DFT results

Task: estimate the HSE06 hybrid DFT result for Na on the Pb site (site 3 of 3) in Pb3Se2Sn3Te4 (Cm, no. 8) (1 in 9) (remark: doubtful: the k-points may have missed a band edge, or a crossing of bands).
Answer: calculated widest gap near the Fermi level 0.513 eV and calculated gap between filled and empty levels 0.000 eV

Task: estimate the HISS+SOC result for the (010) surface of CuGe2As3 (Imm2) (5.9 Å film).
Answer: density of states within about 0.2 eV of the Fermi level 0.171 states/eV per atom

Q: What does r2SCAN meta-GGA give for neutral antisite Ga on the Ge sublattice in GaGe3Te4Y8 (R-3m, no. 166) (32-atom cell, from the pure elements)?
A: The formation energy is 1.35 eV.

Q: What does MACE-MPA-0 (machine-learned potential) give for a (010)-oriented LuO4Y surface (Cm, no. 8) (5.4 Å film)?
A: The surface energy is 1.28 J/m2.

Task: estimate the GGA-PBEsol result for a (10-10)-oriented Mg3Pd2RhY3 surface (P-62m, no. 189) (12.6 Å film).
Answer: density of states within about 0.2 eV of the Fermi level 0.717 states/eV per atom

Task: estimate the HSE06 hybrid DFT result for O4Sr5 (I4/m, no. 87).
Answer: calculated band gap 0.56 eV

Task: estimate the r2SCAN meta-GGA result for a neutral Ag vacancy in Ag4Cu (C2/m) (30-atom cell).
Answer: density of states within about 0.4 eV of the Fermi level 0.267 states/eV per atom

Task: estimate the GGA-PBEsol result for a neutral O vacancy defect (site 6 of 8) in CdMg2O4Zn (Pm, no. 6) (64-atom cell).
Answer: calculated widest gap near the Fermi level 1.061 eV and calculated gap between filled and empty levels 1.061 eV